First-principles data

Task: estimate the BEEF-vdW result for Ge2N2O (space group Cmc2_1) (-1% uniaxial strain along [010]).
Answer: calculated electronic band gap 2.60 eV

Task: estimate the DFT-r2SCAN result for TiVCSi (space group Pmm2).
Answer: electronic DOS in a window of about ±0.2 eV centered on the Fermi energy 0.594 states/eV per atom

Task: estimate the vdW-DF3-opt1 result for YGa4AlAs6 (space group P3m1).
Answer: average volume per atom 24.5 Å³/atom

Task: estimate the DFT-r2SCAN result for Pd4Se (space group P-42_1c) (remark: without LO-TO splitting).
Answer: maximum zone-center phonon frequency (no LO-TO splitting) 218 cm-1